DFT results

Formula; Symmetry; System; Theory; Remark; Magnetic moment [μ_B/atom]
AlCoCuRu; P4mm, no. 99; +6.75% [001]/[110] shear strain; PBEsol; -; 0.40
Ni₅Si; Cmmm, no. 65; FM state; LAK; -; 0.41
Cu₅NiPt₄; P4/mmm, no. 123; cell parameters taken from Pt₄AuCu₅; PBEsol; -; 0.05
CaF₆Os; R3̄m, no. 166; -; LDA; -; 0.25
CrPZr; Pnma, no. 62; -; r2SCAN+rVV10; -; 0.00
Fe₂SbZr; P6₃/mmc, no. 194; -; PBEsol; not the ground state; 0.54
ScRhCoGe; F-43m; at 15 GPa; PBEsol; -; 0.22
Co₄NNi₄; I4/mmm, no. 139; +3.6% uniaxial deformation along [001], cell otherwise fixed; HSE06; -; 1.22
Co₅Cu; P6̄m2, no. 187; -; HSE06; -; 1.60
TiCo8; I4/mmm; -2.4% uniaxial strain along [001]; mBEEF; doubtful; 1.34
Mo3VS8; P-6m2; -0.75% biaxial strain in the (0001) plane; vdW-DF2; -; 0.08
MnC₁₈N₅H₁₆O₄; P1̄, no. 2; uniaxial [001] strain of +1.5%; mBEEF; -; 0.09
MnOsSi₂; P2₁, no. 4; -; mTASK; -; 0.75
RhCo4; I4/m; -; PBEsol; -; 1.49
Co₅Sc; P6/mmm, no. 191; -; PBEsol; -; 1.13
FeGe₄La₂Pd; Amm2, no. 38; FM state; r2SCAN; -; 0.30
Ag₃V; Pm3̄m, no. 221; -; PBEsol; -; 0.86
Cu₃NiPt₂; P3m1, no. 156; -; r2SCAN; -; 0.17
CrRuFe2; P4/mmm; +2.4% uniaxial strain along [110], other dimensions held; PBEsol; doubtful; 0.42
Al₂Co₃Cu₃Ni₂; Pm, no. 6; -; r2SCAN; -; 0.66
Co₃FeNi; Pmm2, no. 25; cell parameters taken from IrCo₃Ni; PBEsol; doubtful: the cells may be in different spin or electronic states, so their differences needn't come from the stated change; 0.57
MgLa2MnO6; R-3; -; rVV10; -; 0.30
MnAl2B2; P4/mbm; -; optB86b-vdW; -; 0.07
Cr2Cu2SbS6; C2/m; spins up-up-down; HSEsol; -; 0.11